Calculated properties

formula  space group  method  net magnetic moment μ [μB/atom]
YOs2B2  I4/mmm  r2SCAN  0.0